First-principles data

At the RPBE//r²SCAN+rVV10 level, GaN (101̄0) slab with every top Ga bonded to one NH₂ and every top N to one H, after swapping 1.0 NH₂/nm² for Cl (in-plane supercell area: 0.99 nm2) shows a change in the vacuum level from the unmodified surface, with potentials aligned deep in the slab of 0.41 eV.